First-principles data

the BF3 adsorption complex on an isolated two-dimensional WSe2 single layer (associative (non-dissociative) adsorption at 0.66 nm⁻²) was studied in r²SCAN+rVV10 (remark: not checked against measurements), where its Ead (negative values indicate attraction to the surface) equals -0.25 eV.

Si2H6 adsorbed on Mo(321) precovered with 5.4 Si per nm² (1.11 nm² cell) was studied in optB88-vdW//rev-vdW-DF2 (remark: the same calculation in rev-vdW-DF2 missed its lab check on clean surfaces; an adsorbate has partly split; it may split as it lands), where its adsorption energy, with more negative values meaning stronger binding equals -2.70 eV.

Within optB88-vdW//rev-vdW-DF2, the CH3OH adsorbate on Rh(111) precovered with ethylcyclopentadienyl at an areal density of 1.9 nm⁻² (simulation cell of 1.57 nm² in the surface plane) (remark: the same calculation in rev-vdW-DF2 missed its lab check on clean surfaces) is found to have an adsorption energy, with more negative values meaning stronger binding of -0.69 eV.

W(CO)6 adsorbed on a bare AlN(10-10) slab (associative (non-dissociative) adsorption at 1.08 nm⁻²) was studied in ωB97M-V//r²SCAN+rVV10 (remark: not checked against measurements; at best metastable, as a reacted form is lower in r2SCAN+rVV10; a bond of the surface opens), where its Ead (negative values indicate attraction to the surface) equals -3.56 eV.

CH4(ads) on clean Ag(111) (associative (non-dissociative) adsorption at 0.87 nm⁻²) was studied in vdW-DF2 (remark: the same calculation in r2SCAN+rVV10 missed its lab check), where its Ead (negative values indicate attraction to the surface) equals -0.12 eV.

I on IrSi(011) (b < a < c), Si-terminated and precovered with 19.1 Ir adatoms/nm² (simulation cell of 1.57 nm² in the surface plane) was studied in optB88-vdW//rev-vdW-DF2 (remark: the same calculation in rev-vdW-DF2 missed its lab check on clean surfaces; the surface itself rearranges), where its adsorption energy, with more negative values meaning stronger binding equals -3.01 eV and its ΔE_ads relative to the clean surface (positive = weaker adsorption) equals -0.45 eV.

Within r²SCAN+rVV10//rev-vdW-DF2, Al(CH3)F2 on the Al/Ru-terminated (110) surface of RuAl (remark: the same calculation in rev-vdW-DF2 missed its lab check; the slab's lower magnetic state isn't used) is found to have an adsorption energy, with more negative values meaning stronger binding of -2.01 eV and a formation energy w.r.t. Al(s) + CH4(g) + HF(g) + H2(g) of -4.03 eV.

O2 on Cp-precovered Ir(111) (1.2 Cp/nm²) (simulation cell of 1.61 nm² in the surface plane) was studied in optB88-vdW//rev-vdW-DF2 (remark: the same calculation in rev-vdW-DF2 missed its lab check on clean surfaces), where its adsorption energy, with more negative values meaning stronger binding equals -1.65 eV.

Within rev-vdW-DF2, CH3-precovered (5.4 nm⁻²), Si-terminated CoSi2(111) with adsorbed CH4 (simulation cell of 1.12 nm² in the surface plane) (remark: this method missed its lab check on clean surfaces; the surface itself rearranges) is found to have an adsorption energy, with more negative values meaning stronger binding of -0.16 eV and a ΔE_ads relative to the clean surface (positive = weaker adsorption) of -0.04 eV.

Within r²SCAN+rVV10//rev-vdW-DF2, Ni(CH2CHCH2)2 adsorbed on Al/Ni-terminated NiAl(110) precovered with 2.1 CH3CH(CH2)CH3 per nm² (0.94 nm² cell) (remark: the same calculation in rev-vdW-DF2 missed its lab check on clean surfaces) is found to have an adsorption energy, with more negative values meaning stronger binding of -1.31 eV and a ΔE_ads relative to the clean surface (positive = weaker adsorption) of -0.21 eV.

Within HSE06-D3//r²SCAN+rVV10, NO on fluorinated cubic bixbyite Y2O3(111) with F_br at 3.1 nm⁻² (associative (non-dissociative) adsorption at 0.52 nm⁻²) (remark: not checked against measurements) is found to have an Ead (negative values indicate attraction to the surface) of -0.33 eV.

adsorbed NH3 on chd-precovered (1.2 nm⁻²) Ru(10-15) (1.69 nm² cell, chd: 1,3-cyclohexadiene) was studied in r²SCAN+rVV10//rev-vdW-DF2 (remark: the same calculation in rev-vdW-DF2 missed its lab check on clean surfaces), where its adsorption energy, with more negative values meaning stronger binding equals -1.18 eV.